[r²SCAN with half a core hole] a-InGaZnO (In:Ga:Zn = 2:3:1), O atom (neighbours Ga at 1.83 Å (which has 4 O), Ga at 1.94 Å (5 O), Zn at 2.25 Å (5 O), In at 2.38 Å (6 O); 2.39 Å from the defect) at an O vacancy (charge +2; the missing O was bonded to 2 Ga and 1 Zn; nearest metals Zn at 1.6 Å, Ga at 2.4 Å, Ga at 2.7 Å, Zn at 3.5 Å and Ga at 3.5 Å), broadened by 1 eV, energy scale aligned to the experimental peak of ZnO (remark: not checked against measurements; a learned potential made the glass): peak cross-section of the O K-edge absorption (1st of 3 peaks) = 1.03 Mb, peak cross-section of the O K-edge absorption (2nd of 3 peaks) = 1.00 Mb, peak cross-section of the O K-edge absorption (3rd of 3 peaks) = 0.49 Mb
[r²SCAN with half a core hole] amorphous In-Zn oxide (In:Zn = 1:1), O atom (neighbours Zn at 1.93 Å (which has 4 O), Zn at 1.97 Å (4 O), In at 2.11 Å (6 O), Zn at 2.11 Å (4 O)), defect-free, quenched sample 5, 1 eV broadening, energy scale calibrated to ZnO's measured peak (remark: not checked against measurements; a learned potential made the glass): peak cross-section of the O K-edge absorption (1st of 2 peaks) = 1.10 Mb, peak cross-section of the O K-edge absorption (2nd of 2 peaks) = 1.03 Mb
[r²SCAN with half a core hole] a-InGaZnO (In:Ga:Zn = 1:3:6), mean spectrum of 8 random O atoms, defect-free quenched configuration #5, spectral broadening 1 eV, measured ZnO peak used as the energy calibration standard (remark: not checked against measurements; a learned potential made the glass): peak cross-section of the O K-edge absorption (the only peak) = 0.98 Mb
[r²SCAN with a full core hole] a-InGaZnO (In:Ga:Zn = 2:1:2), O atom (neighbours Zn at 1.96 Å (which has 5 O), Zn at 1.99 Å (5 O), In at 2.11 Å (6 O), In at 2.25 Å (6 O)), defect-free quenched configuration #7, spectral broadening 1 eV, measured ZnO peak used as the energy calibration standard (remark: not checked against measurements; a learned potential made the glass): peak cross-section of the O K-edge absorption (1st of 4 peaks) = 0.82 Mb, peak cross-section of the O K-edge absorption (2nd of 4 peaks) = 0.88 Mb, peak cross-section of the O K-edge absorption (3rd of 4 peaks) = 0.78 Mb, peak cross-section of the O K-edge absorption (4th of 4 peaks) = 0.41 Mb
[LAK with a full core hole on r²SCAN geometries] amorphous gallium zinc oxide with an atomic Ga:Zn ratio of 1:2, O atom (neighbours Ga at 1.80 Å (which has 4 O), Zn at 1.88 Å (4 O), Zn at 1.93 Å (5 O)), defect-free quenched configuration #2, spectral broadening 1 eV, measured ZnO peak used as the energy calibration standard (remark: not checked against measurements; a learned potential made the glass): peak cross-section of the O K-edge absorption (1st of 4 peaks) = 0.90 Mb, peak cross-section of the O K-edge absorption (2nd of 4 peaks) = 1.10 Mb, peak cross-section of the O K-edge absorption (3rd of 4 peaks) = 0.67 Mb, peak cross-section of the O K-edge absorption (4th of 4 peaks) = 0.47 Mb
[r²SCAN with half a core hole] Ga₂O₃ with an amorphous structure, O atom (neighbours Ga at 1.84 Å (which has 4 O), Ga at 1.87 Å (5 O), Ga at 2.06 Å (5 O)), defect-free quenched configuration #7, spectral broadening 1 eV, measured ZnO peak used as the energy calibration standard (remark: not checked against measurements; a learned potential made the glass): peak cross-section of the O K-edge absorption (the only peak) = 1.36 Mb
[r²SCAN with a full core hole] amorphous indium gallium oxide with an atomic In:Ga ratio of 1:1, O atom (neighbours Ga at 1.82 Å (which has 4 O), In at 2.07 Å (5 O), In at 2.09 Å (6 O)), defect-free quenched configuration #7, spectral broadening 1 eV, measured ZnO peak used as the energy calibration standard (remark: not checked against measurements; a learned potential made the glass): peak cross-section of the O K-edge absorption (1st of 3 peaks) = 0.95 Mb, peak cross-section of the O K-edge absorption (2nd of 3 peaks) = 0.84 Mb, peak cross-section of the O K-edge absorption (3rd of 3 peaks) = 0.33 Mb
[LAK with a full core hole on r²SCAN geometries] a-InGaZnO (In:Ga:Zn = 1:4:1), O atom (neighbours Ga at 1.85 Å (which has 4 O), Ga at 1.87 Å (4 O), In at 2.28 Å (6 O); 2.49 Å from the defect) at an O vacancy (charge 0; the missing O was bonded to 2 Ga and 1 Zn; nearest metals Ga at 1.6 Å, Zn at 1.7 Å, Ga at 2.2 Å, Ga at 2.6 Å and In at 3.3 Å), broadened by 1 eV, energy scale aligned to the experimental peak of ZnO (remark: not checked against measurements; a learned potential made the glass): peak cross-section of the O K-edge absorption (1st of 3 peaks) = 1.26 Mb, peak cross-section of the O K-edge absorption (2nd of 3 peaks) = 0.57 Mb, peak cross-section of the O K-edge absorption (3rd of 3 peaks) = 0.54 Mb
[LAK with a full core hole on r²SCAN geometries] amorphous indium gallium oxide with an atomic In:Ga ratio of 2:1, O atom (of a hydroxyl; neighbours Ga at 1.86 Å (which has 5 O), In at 2.16 Å (5 O); H at 1.026 Å; 1.03 Å from the defect) at interstitial H (charge +1; as a hydroxyl; nearest metals In at 2.3 Å, Ga at 2.4 Å, Ga at 2.7 Å, In at 3.0 Å and In at 3.2 Å), broadened by 1 eV, energy scale aligned to the experimental peak of ZnO (remark: not checked against measurements; a learned potential made the glass): peak cross-section of the O K-edge absorption (1st of 2 peaks) = 0.71 Mb, peak cross-section of the O K-edge absorption (2nd of 2 peaks) = 1.54 Mb
[LAK with a full core hole on r²SCAN geometries] a-InGaZnO (In:Ga:Zn = 1:2:1), O atom (neighbours Ga at 1.83 Å (which has 4 O), Ga at 1.95 Å (6 O), Zn at 1.98 Å (5 O)), defect-free quenched configuration #8, spectral broadening 1 eV, measured ZnO peak used as the energy calibration standard (remark: not checked against measurements; a learned potential made the glass): peak cross-section of the O K-edge absorption (1st of 3 peaks) = 1.10 Mb, peak cross-section of the O K-edge absorption (2nd of 3 peaks) = 0.74 Mb, peak cross-section of the O K-edge absorption (3rd of 3 peaks) = 0.40 Mb
[LAK with a full core hole on r²SCAN geometries] amorphous InGaZnO₄ quenched at 270 K/ps, O atom (of a hydroxyl; neighbours Ga at 1.93 Å (which has 4 O), In at 2.35 Å (6 O); H at 0.975 Å; 0.97 Å from the defect) at interstitial H (charge +1; as a hydroxyl; nearest metals Ga at 2.4 Å, In at 2.6 Å, In at 2.8 Å, Zn at 2.9 Å and Ga at 3.1 Å), broadened by 1 eV, energy scale aligned to the experimental peak of ZnO (remark: not checked against measurements; a learned potential made the glass): peak cross-section of the O K-edge absorption (the only peak) = 2.10 Mb
[r²SCAN with a full core hole] amorphous gallium zinc oxide with an atomic Ga:Zn ratio of 2:1, O atom (of a hydroxyl; neighbours Ga at 1.88 Å (which has 4 O), Ga at 1.88 Å (4 O); H at 1.015 Å; 1.01 Å from the defect) at interstitial H (charge +1; as a hydroxyl; nearest metals Ga at 2.4 Å, Ga at 2.6 Å, Zn at 2.6 Å, Ga at 2.6 Å and Zn at 3.2 Å), broadened by 1 eV, energy scale aligned to the experimental peak of ZnO (remark: not checked against measurements; a learned potential made the glass): peak cross-section of the O K-edge absorption (the only peak) = 1.67 Mb